[DFT (r2SCAN)] Co9Si (Imma), (100) surface: surface formation energy = 2.32 J/m²
[DFT (r2SCAN)] MnCo2Rh (F-43m), (110) surface: surface formation energy = 1.91 J/m²
[DFT (r2SCAN)] Ga2RuNi6Mn3Sc6 (C2/m, No. 12), (11-2) surface plane: surface formation energy = 1.90 J/m²
[r2SCAN+rVV10] α-Mo3Bi2O12, (010) surface plane: surface formation energy = 0.42 J/m²
[DFT (r2SCAN)] BaC3P3O9NH10 (P-1, No. 2), (010) surface plane: surface formation energy = 0.28 J/m²
[DFT (r2SCAN)] zircon-type ZrSiO4, (100) surface plane: surface formation energy = 1.08 J/m²
[DFT (r2SCAN)] La2CoN2 (I4/mmm), (211) surface: surface formation energy = 1.06 J/m²
[r2SCAN+rVV10] Ga4Se3S (P3m1), (10-13) surface (remark: may be polar): surface formation energy = 0.78 J/m²
[DFT (r2SCAN)] Os2Sr2O7 (Fd-3m, No. 227), (211) surface plane (remark: may be polar): surface formation energy = 1.19 J/m²
[DFT (r2SCAN)] Sn7Ni7Ta6 (R3, No. 146), (10-11) surface plane, treated as non-magnetic: surface formation energy = 1.85 J/m²
[DFT (r2SCAN)] AlFe3Mn (P2_1/c, No. 14), (010) surface plane: surface formation energy = 2.01 J/m²
[r2SCAN+rVV10] Zr3Al2P8O24F10 (P-1, No. 2), (100) surface plane: surface formation energy = 0.14 J/m²
[DFT (r2SCAN)] Fe3Al2B2 (Cmmm), (111) surface: surface formation energy = 1.91 J/m²
[DFT (r2SCAN)] CdTe (Pbca, No. 61), (210) surface plane: surface formation energy = 0.22 J/m²
[DFT (r2SCAN)] RuCo8BaSi4 (I4/mcm, No. 140), (110) surface plane: surface formation energy = 1.66 J/m²
[DFT (r2SCAN)] ZnMn3Nb3Si2 (P-62c, No. 190), (10-11) surface plane: surface formation energy = 2.30 J/m²
[r2SCAN+U] FeMnF5 (Pmma, No. 51), (201) surface plane: surface formation energy = 0.43 J/m²
[DFT (r2SCAN)] Ti3Cu4O8 (R-3m, No. 166), (11-20) surface plane (remark: may be polar): surface formation energy = 0.89 J/m²
[r2SCAN+rVV10] CuIn4O12H9 (P1, No. 1), (10-1) surface plane: surface formation energy = 0.89 J/m²
[DFT (r2SCAN)] Rb3AsTeSeS2 (P2_1/c, No. 14), (10-2) surface plane: surface formation energy = 0.19 J/m²
[r2SCAN+rVV10] TlCd5O7H6F5 (Pm, No. 6), (20-1) surface plane: surface formation energy = 0.68 J/m²
[DFT (r2SCAN)] Ir2Ba3O9 (R-3c, No. 167), (11-20) surface plane: surface formation energy = 0.64 J/m²
[DFT (r2SCAN)] Bi3In3Na2 (P3m1, No. 156), (0001) surface plane: surface formation energy = 0.26 J/m²
[r2SCAN+rVV10] MnBiO3 (Cc, No. 9), (110) surface plane: surface formation energy = 0.70 J/m²